Calculated properties

With DFT-PBEsol, we obtain for ordered LiCl0.8Br0.2 (space group Immm, orthorhombic) a unit-cell edge length a of 3.638 Å, a lattice parameter b of 5.156 Å and a cell parameter along the c axis of 18.20 Å. With DFT-PBEsol, we obtain for an Ag-on-Au substitution in AuGaAl (space group I-4m2, tetragonal) (+4.5% equibiaxial strain parallel to (001), Ag doping level 25%) a unit-cell edge length a of 4.450 Å, a cell parameter along the c axis of 5.678 Å, a mean distance between the dopant and its 8 nearest neighbours of 2.646 Å and a ΔV_atom/V_atom of 0.016 %. With PBE+D3(BJ), we obtain for a Br-on-S substitution (site 3 of 4) in Sn2S2SeTe (space group P3m1, trigonal) (1 of 12 replaced) a unit-cell edge length a of 3.829 Å, a cell parameter along the c axis of 24.22 Å, a mean distance between the dopant and its 3 nearest neighbours of 2.918 Å and a ΔV_atom/V_atom of 2.057 %. Calculations on Bi substituting for Hf (site 2 of 2) in Hf3ZrN4 (space group Imm2) (16.7% Bi) with DFT (LDA) yield a unit-cell edge length a of 3.163 Å, a lattice parameter b of 10.92 Å, a cell parameter along the c axis of 5.476 Å, a mean distance between the dopant and its 6 nearest neighbours of 2.429 Å and a ΔV_atom/V_atom of 5.074 %. With DFT-r2SCAN, we obtain for TiVSi4 (space group F222) a unit-cell edge length a of 4.664 Å, a lattice parameter b of 8.085 Å, a cell parameter along the c axis of 8.413 Å, a ρ_calc of 4.421 g/cm3, a ⟨dNN⟩ of 2.486 Å and a mean nearest-neighbour (NN) distance of vanadium for a coordination number of 10 of 2.621 Å. With DFT-PBE, we obtain for InGaPAs (space group Pmm2, orthorhombic) (-1% biaxial strain in the (100) plane, {100} in the parent tetragonal cell) a unit-cell edge length a of 4.097 Å, a lattice parameter b of 4.135 Å and a cell parameter along the c axis of 5.821 Å. Calculations on InGaAl4N6 (space group Cm, monoclinic) with DFT-r2SCAN yield a unit-cell edge length a of 16.64 Å, a lattice parameter b of 3.180 Å and a cell parameter along the c axis of 5.146 Å. Calculations on Al substituting for Cd in CdSnSbBi (space group R3m) (25% Al) with DFT-PBEsol yield a unit-cell edge length a of 4.670 Å, a cell parameter along the c axis of 22.36 Å, a mean distance between the dopant and its 4 nearest neighbours of 2.738 Å and a ΔV_atom/V_atom of -1.254 %.